DFT results

When SiH2(NEt2)2 adsorbed on Ge(100)-(2×1), with one H on each dimer atom (intact molecule, surface coverage 0.39 nm^-2) is calculated with r2SCAN+rVV10, the minimum nonbonded Si(ads)···H(surf) distance is 2.79 angstrom.